According to PBEsol ΔSCF on r²SCAN+rVV10 geometries, a W atom (in Cl4W; bonded to 4 Cl, and to 4 Al of the surface) of the adsorbed product of the step WCl5 → WCl4* + Cl* on bare (111)-oriented aluminum surface (coverage = 0.91/nm2) (remark: not checked against measurements; the product may have lower forms; about the mean of a spin-split line; less sure for a transition metal in a compound) has a XPS chemical shift of W 4f7/2 vs. W bonded to 6 F in WF₆(g) (adsorbate-free surface work function added) of -9.56 eV.